With PBE0-D3(BJ)//ωB97X-D3(BJ), we obtain for the gas-phase dissociative electron attachment e⁻ + Mn(OH)2 → Mn(OH) + OH⁻ (remark: not checked against measurements) a thermochemical threshold energy at 0 K of 2.66 eV.

With HSE06, we obtain for a Sb dopant on a Ga site in GaP (defect charge of +2) an on-site force constant of Sb (in any direction) of 14.4 eV/Å².

With r²SCAN+rVV10, we obtain for polar orthorhombic Hf0.5Zr0.5O2 (space group Pca2_1) with 12.5% of the cations replaced by Al and 6.25% of the anions replaced by F (stress-free, single Hf14Zr14Al4O60F4 special quasirandom structure, collective polarization reversal through the Pbcm intermediate with oxygen crossing the cation planes) (remark: this method missed its lab check; a more distorted form of the stress-free polar phase is lower; real films switch at far lower fields) an intrinsic coercive field from the path's steepest slope (forward) of 20.0 MV/cm and an intrinsic coercive field from the path's steepest slope (backward) of 15.8 MV/cm.

With PBEsol on r²SCAN+rVV10 geometries, we obtain for a shorted capacitor of wurtzite Al0.67Sc0.33N (0001) between Pt(111) electrodes (8 cation planes thick, ordered alloy with zigzag chains of the rarer cation, fcc Pt strained to fit the film, abrupt single-domain model, with 1/3 N added for each outermost cation at its top interface, polarized away from the top interface) (remark: not checked against measurements) an out-of-plane electric field in the film (negative if it opposes the polarization) of -0.6 MV/cm.